Computed values

- InAl3P3Sb (R3m): DFT-PBEsol elastic tensor component C13 38.71 GPa, elastic tensor component C33 138.0 GPa, elastic tensor component C44 31.75 GPa, Poisson's ratio from the Hill-averaged bulk and shear moduli 0.279, Vickers hardness predicted by an empirical model 5.534 GPa, aggregate compressional wave velocity VP 5.758 km s⁻¹